{"formula": "cinnabar-type HgTe", "case": "Hg-site Co, 1 of 12 replaced", "xc": "PBEsol+DMFT", "largest lasting moment of a d shell in the paramagnet [μB]": 2.883, "largest instantaneous moment of a d shell [μB]": 2.917}
{"formula": "Hf2TaNbO8", "sg": "Cmm2", "xc": "PBEsol+DMFT", "largest lasting moment of a d shell in the paramagnet [μB]": 1.613, "largest instantaneous moment of a d shell [μB]": 1.979}
{"formula": "MoMn2B4", "sg": "Immm", "xc": "PBEsol+DMFT", "largest lasting moment of a d shell in the paramagnet [μB]": 1.476, "largest instantaneous moment of a d shell [μB]": 2.338}
{"formula": "(001) Ta3Mo surface", "sg": "P4/nmm", "case": "13.0-Å-thick slab", "xc": "PBEsol+DMFT", "largest lasting moment of a d shell in the paramagnet [μB]": 0.029, "largest instantaneous moment of a d shell [μB]": 1.694, "mass enhancement of the quasiparticles": 1.014}
{"formula": "AgCu2MnSe4", "sg": "I-42m", "xc": "PBEsol+DMFT", "largest lasting moment of a d shell in the paramagnet [μB]": 2.776, "largest instantaneous moment of a d shell [μB]": 3.170}
{"formula": "Sr3MnN3", "sg": "P63/m", "case": "N-site B, 1 of 12 replaced", "xc": "PBEsol+DMFT", "largest lasting moment of a d shell in the paramagnet [μB]": 2.006, "largest instantaneous moment of a d shell [μB]": 2.457}
{"formula": "Ti2Pd2Sn", "sg": "R-3m", "case": "(10-11) surface, 3.7 Å film", "xc": "PBEsol+DMFT", "largest lasting moment of a d shell in the paramagnet [μB]": 0.644, "largest instantaneous moment of a d shell [μB]": 1.764, "mass enhancement of the quasiparticles": 1.495}
{"formula": "WMnNi2", "sg": "I4/mmm", "xc": "PBEsol+DMFT", "largest lasting moment of a d shell in the paramagnet [μB]": 1.285, "largest instantaneous moment of a d shell [μB]": 2.280, "mass enhancement of the quasiparticles": 2.227}
{"formula": "Heusler TiCo2Al", "sg": "Fm-3m", "case": "Sn substituting for Al, 1 in 8", "xc": "PBEsol+DMFT", "largest lasting moment of a d shell in the paramagnet [μB]": 0.430, "largest instantaneous moment of a d shell [μB]": 1.583}
{"formula": "AgCrTe2", "sg": "R-3m", "case": "(10-10) surface, 5.7 Å film", "xc": "PBEsol+DMFT", "largest lasting moment of a d shell in the paramagnet [μB]": 4.436, "largest instantaneous moment of a d shell [μB]": 4.508}
{"formula": "LaScFe2O6", "sg": "R3", "case": "neutral missing La atom, supercell of 40 atoms", "xc": "PBEsol+DMFT", "largest lasting moment of a d shell in the paramagnet [μB]": 4.638, "largest instantaneous moment of a d shell [μB]": 4.674}
{"formula": "NiSiP2", "sg": "P3m1", "xc": "PBEsol+DMFT", "largest lasting moment of a d shell in the paramagnet [μB]": 0.071, "largest instantaneous moment of a d shell [μB]": 1.012, "mass enhancement of the quasiparticles": 1.210}
{"formula": "(001) Ti2NbPt3 surface", "sg": "Imma", "case": "5.9-Å-thick slab", "xc": "PBEsol+DMFT", "largest lasting moment of a d shell in the paramagnet [μB]": 0.327, "largest instantaneous moment of a d shell [μB]": 1.821, "mass enhancement of the quasiparticles": 1.250}
{"formula": "(11-20) MgTiN2 surface", "sg": "R-3m", "case": "7.5-Å-thick slab", "xc": "PBEsol+DMFT", "largest lasting moment of a d shell in the paramagnet [μB]": 0.065, "largest instantaneous moment of a d shell [μB]": 1.376}
{"formula": "CrAlSe3", "sg": "Cmc21", "xc": "PBEsol+DMFT", "largest lasting moment of a d shell in the paramagnet [μB]": 3.258, "largest instantaneous moment of a d shell [μB]": 3.453}
{"formula": "(110) Sc2CoAs surface", "sg": "Amm2", "case": "7.8-Å-thick slab", "xc": "PBEsol+DMFT", "largest lasting moment of a d shell in the paramagnet [μB]": 0.225, "largest instantaneous moment of a d shell [μB]": 1.430}
{"formula": "Ni2AgIn2", "case": "slab cut parallel to the (0001) plane, roughly 10 angstroms thick, using the ordered phase's crystallographic axes, outermost indium atoms replaced by aluminum", "xc": "PBEsol+DMFT", "largest lasting moment of a d shell in the paramagnet [μB]": 0.062, "largest instantaneous moment of a d shell [μB]": 0.945, "mass enhancement of the quasiparticles": 1.212}
{"formula": "Ti3CoS6", "sg": "R-3", "case": "neutral missing S atom, supercell of 30 atoms", "xc": "PBEsol+DMFT", "largest lasting moment of a d shell in the paramagnet [μB]": 0.928, "largest instantaneous moment of a d shell [μB]": 1.604}
{"formula": "CaRuFeP2", "sg": "I-4m2", "case": "neutral missing P atom, supercell of 25 atoms", "xc": "PBEsol+DMFT", "largest lasting moment of a d shell in the paramagnet [μB]": 0.891, "largest instantaneous moment of a d shell [μB]": 1.869}
{"formula": "Cu2Cr3SbSe8", "sg": "R-3m", "case": "neutral missing Cu atom, supercell of 28 atoms", "xc": "PBEsol+DMFT", "largest lasting moment of a d shell in the paramagnet [μB]": 3.211, "largest instantaneous moment of a d shell [μB]": 3.436}
{"formula": "VSn2Se6", "sg": "C2/m", "case": "two-dimensional structure, 2 monolayers", "xc": "PBEsol+DMFT", "largest lasting moment of a d shell in the paramagnet [μB]": 1.173, "largest instantaneous moment of a d shell [μB]": 2.030, "mass enhancement of the quasiparticles": 2.082}
{"formula": "(010) FeCo5 surface", "sg": "Cmmm", "case": "10.5-Å-thick slab", "xc": "PBEsol+DMFT", "largest lasting moment of a d shell in the paramagnet [μB]": 2.104, "largest instantaneous moment of a d shell [μB]": 2.528}
{"formula": "L12 PtNi3", "sg": "Pm-3m", "case": "Ni-site Au, 1 of 24 replaced", "xc": "PBEsol+DMFT", "largest lasting moment of a d shell in the paramagnet [μB]": 0.387, "largest instantaneous moment of a d shell [μB]": 1.062}
{"formula": "Cu3Mo2O9", "sg": "P-1", "xc": "PBEsol+DMFT", "largest lasting moment of a d shell in the paramagnet [μB]": 0.843, "largest instantaneous moment of a d shell [μB]": 0.941}
{"formula": "(100) YRhPO surface", "sg": "P4/nmm", "case": "5.9-Å-thick slab", "xc": "PBEsol+DMFT", "largest lasting moment of a d shell in the paramagnet [μB]": 0.107, "largest instantaneous moment of a d shell [μB]": 1.211, "mass enhancement of the quasiparticles": 1.072}
{"formula": "(100) MgPt2Ni surface", "sg": "I4/mmm", "case": "5.9-Å-thick slab", "xc": "PBEsol+DMFT", "largest lasting moment of a d shell in the paramagnet [μB]": 0.716, "largest instantaneous moment of a d shell [μB]": 1.058, "mass enhancement of the quasiparticles": 2.450}
{"formula": "Ti2TaMoPt4Al8", "sg": "Fmm2", "xc": "PBEsol+DMFT", "largest lasting moment of a d shell in the paramagnet [μB]": 0.359, "largest instantaneous moment of a d shell [μB]": 1.798, "mass enhancement of the quasiparticles": 1.113}
{"formula": "Fe6Pt3PdNi2", "sg": "P4/mmm", "case": "Co substituting for Fe (site 1 of 3), 16.7% Co", "xc": "PBEsol+DMFT", "largest lasting moment of a d shell in the paramagnet [μB]": 2.615, "largest instantaneous moment of a d shell [μB]": 2.829}
{"formula": "infinite-layer CaCuO2", "case": "Ca-site Pt, 1 of 8 replaced", "xc": "PBEsol+DMFT", "largest lasting moment of a d shell in the paramagnet [μB]": 0.018, "largest instantaneous moment of a d shell [μB]": 0.451}
{"formula": "Ir2RhAl8", "case": "slab cut parallel to the (001) plane, roughly 11 angstroms thick, using the ordered phase's crystallographic axes, outermost aluminum atoms replaced by platinum", "xc": "PBEsol+DMFT", "largest lasting moment of a d shell in the paramagnet [μB]": 0.031, "largest instantaneous moment of a d shell [μB]": 1.136, "mass enhancement of the quasiparticles": 1.007}
{"formula": "CaFe2Al3", "sg": "Cmcm", "xc": "PBEsol+DMFT", "largest lasting moment of a d shell in the paramagnet [μB]": 1.016, "largest instantaneous moment of a d shell [μB]": 1.934}
{"formula": "CuAl2-type FeGe2", "xc": "PBEsol+DMFT", "largest lasting moment of a d shell in the paramagnet [μB]": 0.914, "largest instantaneous moment of a d shell [μB]": 1.890}